{"compound": "Fe2PdPt6", "space_group": "C2/m, No. 12", "method": "DFT-PBEsol", "calculated density [g/cc]": 17.86, "mean nearest-neighbour (NN) spacing [Å]": 2.691, "a [Å]": 8.626, "unit-cell parameter b [Å]": 3.853, "cell parameter along the c axis [Å]": 8.189, "conventional unit cell angle β [degrees]": 108.4}
{"compound": "CuPtRh6", "space_group": "C2/m, No. 12", "method": "DFT-r2SCAN", "calculated density [g/cc]": 13.28, "mean nearest-neighbour (NN) spacing [Å]": 2.644, "a [Å]": 8.481, "unit-cell parameter b [Å]": 3.802, "cell parameter along the c axis [Å]": 7.593, "conventional unit cell angle β [degrees]": 116.5}
{"compound": "ordered SrHgIn0.5Ga2.5", "space_group": "C2, No. 5", "method": "DFT-r2SCAN", "calculated density [g/cc]": 7.429, "mean nearest-neighbour (NN) spacing [Å]": 2.795, "a [Å]": 6.327, "unit-cell parameter b [Å]": 11.61, "cell parameter along the c axis [Å]": 6.327, "conventional unit cell angle β [degrees]": 90.38}
{"compound": "AlCaGa", "space_group": "P63/mmc, No. 194", "method": "DFT-PBEsol", "calculated density [g/cc]": 3.509, "a [Å]": 4.490, "cell parameter along the c axis [Å]": 14.83, "mean bond length between the Al site and its 3 nearest neighbours [Å]": 2.596}
{"compound": "ClOSc", "space_group": "C2/m, No. 12", "method": "r2SCAN+D3(BJ)", "calculated density [g/cc]": 2.975, "mean nearest-neighbour (NN) spacing [Å]": 2.279, "a [Å]": 16.72, "unit-cell parameter b [Å]": 3.701, "cell parameter along the c axis [Å]": 6.969, "conventional unit cell angle β [degrees]": 93.63}
{"compound": "LaO3Y", "space_group": "R3, No. 146", "method": "DFT-HSE06", "calculated density [g/cc]": 5.785, "mean nearest-neighbour (NN) spacing [Å]": 2.281, "a [Å]": 5.989, "cell parameter along the c axis [Å]": 30.58}
{"compound": "K2SnHfSe4", "space_group": "Cmmm", "system": "P2/m order with 62% unlike pairs", "method": "DFT-r2SCAN", "calculated density [g/cc]": 4.985, "mean nearest-neighbour (NN) spacing [Å]": 2.808}
{"compound": "Ag3Au5Ti4", "space_group": "I4mm, No. 107", "system": "I4mm order with 30% unlike pairs", "method": "DFT-r2SCAN", "calculated density [g/cc]": 12.01, "mean nearest-neighbour (NN) spacing [Å]": 2.810, "a [Å]": 4.342, "cell parameter along the c axis [Å]": 22.00}
{"compound": "Rh3Ag2Cu2", "space_group": "I4mm", "method": "DFT-r2SCAN", "calculated density [g/cc]": 10.91, "mean nearest-neighbour (NN) spacing [Å]": 2.635, "a [Å]": 2.731, "cell parameter along the c axis [Å]": 26.59, "mean bond length between the Rh site and its 12 nearest neighbours [Å]": 2.707}
{"compound": "AuNi9Sn2", "space_group": "P4/mmm, No. 123", "method": "DFT-PBEsol", "calculated density [g/cc]": 10.82, "mean nearest-neighbour (NN) spacing [Å]": 2.583, "a [Å]": 3.669, "cell parameter along the c axis [Å]": 10.97, "mean bond length between the Au site and its 12 nearest neighbours [Å]": 2.583}
{"compound": "Zr4RuCo", "space_group": "I422", "method": "DFT-r2SCAN", "calculated density [g/cc]": 7.505, "mean nearest-neighbour (NN) spacing [Å]": 2.746, "a [Å]": 6.355, "cell parameter along the c axis [Å]": 5.752, "mean bond length between the Ru site and its 10 nearest neighbours [Å]": 2.772}
{"compound": "HgLi2SSe3Si", "space_group": "Cm, No. 8", "method": "DFT-HSE06", "calculated density [g/cc]": 4.607, "mean nearest-neighbour (NN) spacing [Å]": 2.320, "a [Å]": 7.993, "unit-cell parameter b [Å]": 8.082, "cell parameter along the c axis [Å]": 6.934, "conventional unit cell angle β [degrees]": 124.6}
{"compound": "MgLa2MoO6", "space_group": "R-3", "method": "DFT-r2SCAN", "calculated density [g/cc]": 6.544, "mean nearest-neighbour (NN) spacing [Å]": 2.100, "a [Å]": 5.680, "cell parameter along the c axis [Å]": 13.46, "mean bond length between the Mo site and its 6 nearest neighbours [Å]": 2.024}
{"compound": "CoSi2Sn2", "space_group": "C2/m, No. 12", "method": "DFT-r2SCAN", "calculated density [g/cc]": 6.314, "mean nearest-neighbour (NN) spacing [Å]": 2.427, "a [Å]": 11.49, "unit-cell parameter b [Å]": 3.634, "cell parameter along the c axis [Å]": 9.704, "conventional unit cell angle β [degrees]": 113.8}
{"compound": "BaCoCuLuO5", "space_group": "P4mm, No. 99", "method": "DFT-r2SCAN", "calculated density [g/cc]": 7.605, "mean nearest-neighbour (NN) spacing [Å]": 2.046, "a [Å]": 3.853, "cell parameter along the c axis [Å]": 7.570, "mean bond length between the Co site and its 5 nearest neighbours [Å]": 1.952}
{"compound": "RuNi2Cu2Al5", "space_group": "P4mm", "method": "DFT-r2SCAN", "calculated density [g/cc]": 6.359, "mean nearest-neighbour (NN) spacing [Å]": 2.520, "a [Å]": 2.981, "cell parameter along the c axis [Å]": 14.12, "mean bond length between the Ru site and its 8 nearest neighbours [Å]": 2.530}
{"compound": "MgIr2S6", "space_group": "Cmmm", "method": "DFT-r2SCAN", "calculated density [g/cc]": 5.918, "mean nearest-neighbour (NN) spacing [Å]": 2.348, "a [Å]": 7.735, "unit-cell parameter b [Å]": 7.853, "cell parameter along the c axis [Å]": 11.11, "mean bond length between the S site and its 3 nearest neighbours [Å]": 2.388}
{"compound": "Cr8Os", "space_group": "I4/mmm, No. 139", "method": "DFT-r2SCAN", "calculated density [g/cc]": 9.634, "mean nearest-neighbour (NN) spacing [Å]": 2.419, "a [Å]": 8.561, "cell parameter along the c axis [Å]": 2.851, "mean bond length between the Os site and its 14 nearest neighbours [Å]": 2.672}
{"compound": "ordered Cd0.25Mg0.75O", "space_group": "Pmm2, No. 25", "method": "DFT-HSE06", "calculated density [g/cc]": 4.024, "mean nearest-neighbour (NN) spacing [Å]": 1.998, "a [Å]": 3.298, "unit-cell parameter b [Å]": 6.669, "cell parameter along the c axis [Å]": 4.676, "mean bond length between the O site and its 4 nearest neighbours [Å]": 2.034}
{"compound": "Ir3NiSi2", "space_group": "I-42d", "method": "DFT-r2SCAN", "calculated density [g/cc]": 13.44, "mean nearest-neighbour (NN) spacing [Å]": 2.387, "a [Å]": 5.560, "cell parameter along the c axis [Å]": 11.06}
{"compound": "InS3Sb", "space_group": "Cmc21, No. 36", "method": "HSE06+D3", "calculated density [g/cc]": 4.597, "mean nearest-neighbour (NN) spacing [Å]": 2.575, "a [Å]": 3.755, "unit-cell parameter b [Å]": 19.27, "cell parameter along the c axis [Å]": 6.643, "mean distance between the S site and its first-shell neighbors [Å]": 2.728}
{"compound": "Au5Sn", "space_group": "R32", "system": "-4.5% biaxial strain in the (11-20) plane", "method": "DFT-r2SCAN", "remark": "doubtful", "calculated density [g/cc]": 16.43, "longest center-to-vertex distance in the Sn coordination polyhedron [Å]": 3.351, "measured": "unstrained Au5Sn (ζ', hcp, R32): density 17.08 g/cm³"}
{"compound": "C5Nb4Si", "space_group": "R3m, No. 160", "method": "r2SCAN+rVV10", "calculated density [g/cc]": 6.052, "mean nearest-neighbour (NN) spacing [Å]": 1.954, "a [Å]": 3.090, "cell parameter along the c axis [Å]": 45.78, "mean distance between the Nb site and its first-shell neighbors [Å]": 2.142}
{"compound": "SmNiO3", "space_group": "Pm-3m", "system": "started as P4/mmm", "method": "DFT-PBEsol", "calculated density [g/cc]": 8.231, "mean nearest-neighbour (NN) spacing [Å]": 2.019, "d_min(Ni–any atom) [Å]": 1.865}
{"compound": "AuBaN", "space_group": "C2/c, No. 15", "method": "DFT-r2SCAN", "calculated density [g/cc]": 8.372, "mean nearest-neighbour (NN) spacing [Å]": 2.303, "a [Å]": 15.75, "unit-cell parameter b [Å]": 5.716, "cell parameter along the c axis [Å]": 9.470, "conventional unit cell angle β [degrees]": 103.5}
{"compound": "BaO6RhS", "space_group": "P312, No. 149", "method": "DFT-r2SCAN", "calculated density [g/cc]": 5.082, "mean nearest-neighbour (NN) spacing [Å]": 1.820, "a [Å]": 4.936, "cell parameter along the c axis [Å]": 5.703, "mean bond length between the S site and its 6 nearest neighbours [Å]": 1.677}
{"compound": "Ni5V", "space_group": "C2/m, No. 12", "method": "DFT-r2SCAN", "calculated density [g/cc]": 8.912, "mean nearest-neighbour (NN) spacing [Å]": 2.447, "a [Å]": 7.887, "unit-cell parameter b [Å]": 3.456, "cell parameter along the c axis [Å]": 4.979, "conventional unit cell angle β [degrees]": 109.0}
{"compound": "La3N3P2Pt2", "space_group": "I4/mmm, No. 139", "method": "DFT-r2SCAN", "calculated density [g/cc]": 8.814, "mean nearest-neighbour (NN) spacing [Å]": 2.151, "a [Å]": 3.987, "cell parameter along the c axis [Å]": 21.59, "mean bond length between the Pt site and its 4 nearest neighbours [Å]": 2.394}
{"compound": "Y2IrCo3", "space_group": "R-3m", "method": "DFT-r2SCAN", "calculated density [g/cc]": 9.316, "mean nearest-neighbour (NN) spacing [Å]": 2.673, "a [Å]": 4.969, "cell parameter along the c axis [Å]": 13.68, "mean bond length between the Co site and its 6 nearest neighbours [Å]": 2.554}
{"compound": "SSb2Te2", "space_group": "C2/m, No. 12", "method": "r2SCAN+D3(BJ)", "calculated density [g/cc]": 5.368, "mean nearest-neighbour (NN) spacing [Å]": 2.766, "a [Å]": 14.67, "unit-cell parameter b [Å]": 4.095, "cell parameter along the c axis [Å]": 12.47, "conventional unit cell angle β [degrees]": 118.7}
{"compound": "MgFeCl6", "space_group": "R-3", "system": "spins alternating (10-11) planes", "method": "DFT-PBEsol", "calculated density [g/cc]": 3.032, "mean nearest-neighbour (NN) spacing [Å]": 2.265}
{"compound": "Ag4Sc5Si", "space_group": "P4/mmm, No. 123", "method": "DFT-r2SCAN", "calculated density [g/cc]": 5.817, "mean nearest-neighbour (NN) spacing [Å]": 2.925, "a [Å]": 3.409, "cell parameter along the c axis [Å]": 16.81, "mean bond length between the Si site and its 8 nearest neighbours [Å]": 2.869}